| Compound | Space group | Theory | Formation enthalpy [eV atom⁻¹] | measured |
|---|---|---|---|---|
| iridarsenite (IrAs2) | P21/c | DFT (r2SCAN) | -0.56 | - |
| Be2I6Mn | C2/m | r2SCAN+U+rVV10 | -0.65 | - |
| Cs2TlTaS4 | Cmc21 | r2SCAN+rVV10 | -1.26 | - |
| CmBr3 | Cmcm | r2SCAN+rVV10 | -2.06 | - |
| RuOCl2·2H2O | C2/m | r2SCAN+rVV10 | -1.04 | - |
| HSeY | P63/mmc | HSEsol | -1.67 | - |
| As5Cd2Gd4 | P-3m1 | DFT (r2SCAN) | -1.26 | - |
| WC-type CMo | - | DFT (r2SCAN) | -0.16 | formation enthalpy -8.4 kJ/mol (simple hexagonal, 298 K) |
| RbTaSe3 | Cmc21 | r2SCAN+rVV10 | -1.13 | - |
| ThPTe | P21/c | hybrid DFT (HSE06) | -1.41 | - |
| PbFCl-type FLaS | - | DFT (PBE) | -3.10 | - |
| Ca2TiF6 | P-3m1 | DFT (r2SCAN) | -3.89 | - |
| Co2Fe2Y | I4/mmm | DFT (PBE) | -0.08 | - |
| NaTe2Y | Fd-3m | DFT (PBE) | -1.34 | - |
| CsMnO4V | R-3m | r2SCAN+U | -2.33 | - |
| AlBO4Sr | P63 | hybrid DFT (HSE06) | -2.96 | - |
| CNb6Ta | Cm | r2SCAN+rVV10 | -0.19 | - |
| NbPS3 | R-3 | r2SCAN+rVV10 | -0.61 | - |
| Pd8Pt | I4/mmm | DFT (PBE) | -0.01 | - |
| IrMoO4 | P-421m | DFT (PBE) | -1.31 | - |
| PdHfS2 | Pnma | DFT (r2SCAN) | -1.28 | - |
| Fe3RhSc2 | R-3m | DFT (r2SCAN) | -0.39 | - |
| CaH6ReY | F-43m | DFT (r2SCAN) | -0.64 | - |
| In2S2Te | Cmc21 | r2SCAN+rVV10 | -0.60 | - |